{"compound": "diamond (C)", "system": "O-vacancy complex (O_C–Vac_C), charge 0, spin 1, about C3v symmetry, nucleus: C with 3 C at 1.49 to 1.50 Å, with the most spin, mean of 3 alike", "method": "DD-PBE0 on HSE06 geometries", "isotropic ¹³C hyperfine coupling a [MHz]": 129, "axial ¹³C hyperfine coupling b (A∥ = a + 2b) [MHz]": 27.4, "net spin on the atom (in its Voronoi cell) [electrons]": 0.515}
{"compound": "3C-SiC", "space_group": "F-43m", "system": "vacancy of Si next to interstitial H, 3C polytype, charge -1, spin 1, about C3v symmetry, nucleus: C with 1 H at 1.10 Å and 3 Si at 1.86 Å, 3.31 Å from the atom with the most spin", "method": "HSE", "isotropic ¹³C hyperfine coupling a [MHz]": -5.95, "axial ¹³C hyperfine coupling b (A∥ = a + 2b) [MHz]": -0.12, "net spin on the atom (in its Voronoi cell) [electrons]": 0.004, "net s spin on the atom (in its PAW sphere) [electrons]": -0.001, "net p spin on the atom (in its PAW sphere) [electrons]": 0.003}